Computed values

| Formula | Symmetry | System | Method | Remark | Result |
|---|---|---|---|---|---|
| SnGeSi6 | No. 25 | at 2 GPa | PET-OMAD-S (machine-learned potential) | - | lowest optical phonon at the zone centre (negative if imaginary) 58.89 cm⁻¹ |
| Mg7Sn | No. 225 | - | SOGGA | - | volume 22 Å³/atom |
| LaIrGe | No. 187 | - | DFT-HSE06 | - | energy of formation -0.9 eV/atom |
| CsKBe2Br6 | No. 8 | +1.5% (100) biaxial strain, out-of-plane dimension fixed | DFT-r2SCAN | - | calculated smallest direct gap 5.182 eV |
| Cs2CaH2F2 | No. 139 | at 4 GPa | DFT-HSE06 | without LO-TO splitting | top optical phonon 1075 cm-1 |
| HfNbF6 | No. 225 | - | LAK | doubtful: it includes the strain energy of another functional's geometry | energy of formation -3.3 eV/atom |
| In6P3AsSb2 | No. 156 | - | DFT-PBEsol | - | lowest optical phonon at the zone centre (negative if imaginary) 24.46 cm⁻¹ |
| ZrNiSb | No. 186 | - | PET-OMat-S (machine-learned potential) | - | lowest optical phonon at the zone centre (negative if imaginary) 110.2 cm⁻¹ |
| AuIn3Sb2Te2 | No. 115 | - | optB86b-vdW | - | volume 35 Å³/atom |
| LiTlCl2 | Cmcm | +1.5% biaxial strain in the (010) plane | DFT-HSE06 | - | calculated smallest direct gap 4.732 eV |
| Al2Te3 | Cc | at 0.5 GPa | DFT-r2SCAN | - | volume 32 Å³/atom |
| SrPbS2 | No. 123 | - | DFT (LDA) | - | hole mass (harmonic mean over directions) 0.114 m_e |
| Zr8LiPdAg2 | No. 139 | - | WC | doubtful: it includes the strain energy of another functional's geometry | energy of mixing from Zr4PdAg and Zr4LiAg in the P4/mmm structure -11.82 meV/atom |
| Li2PtO3 | No. 12 | - | DFT-PBEsol | - | shear modulus (Hill average) 51.15 GPa; Young's modulus (Hill average) 133.2 GPa; Poisson's ratio (Hill average) 0.302; longitudinal speed of sound in a polycrystal 4.845 km/s; transverse speed of sound in a polycrystal 2.579 km/s |
| Cu3AsS4 | No. 215 | +2.4% (001) biaxial strain, out-of-plane dimension fixed | DFT-PBEsol | - | lowest optical phonon at the zone centre (negative if imaginary) 83.65 cm⁻¹ |
| NaClF6 | No. 148 | - | DFT-r2SCAN | without LO-TO splitting | top optical phonon 570 cm-1 |
| D022 WNi3 | - | - | r2SCAN+rVV10 | - | volume 11 Å³/atom |
| Cd4Zn2Se2Te3S | No. 1 | +1% equibiaxial strain in (100) | DD-r2SCANH | - | calculated band gap 1.8 eV |
| Pt6AuAs | No. 225 | - | DFT-r2SCAN | - | density of states within about 0.2 eV of the Fermi level 0.930 states/eV per atom |
| Ca4AlAs | No. 123 | - | PET-OMat-S (machine-learned potential) | - | bulk modulus 29 GPa |
| HfSTe | No. 164 | - | optB88-vdW | - | density of states within about 0.2 eV of the Fermi level 0.307 states/eV per atom |
| Sc3RhAl3Sn2 | No. 189 | - | DFT-r2SCAN | - | energy of formation -0.8 eV/atom |
| Ca2CoPt3 | C2/m | - | DFT (LDA) | doubtful: it includes the strain energy of another functional's geometry | energy of formation -0.8 eV/atom |
| Cs2LiIrCl6 | No. 225 | - | PET-MAD-S 1.6 (machine-learned potential) | - | shear modulus (Hill average) 12.18 GPa; Young's modulus (Hill average) 31.52 GPa; Poisson's ratio (Hill average) 0.294; longitudinal speed of sound in a polycrystal 3.089 km/s; transverse speed of sound in a polycrystal 1.668 km/s; elastic Debye temperature 187.8 K |